We ran rev-vdW-DF2//r2SCAN+rVV10 on MoCl5 adsorbed on a full inhibitor layer of dichlorodimethylsilane (bound by SiMe2Cl2 + H* → SiC2H6Cl* + HCl; 2.8 per nm²) on OH-terminated amorphous SiO2 (4.1 OH nm⁻²) (1.45 nm² supercell) (remark: not checked against measurements; one patch of a glass that a learned potential made; the slab has a lower form) and found that its adsorption energy of the intact molecule, negative when bound is -0.46 eV.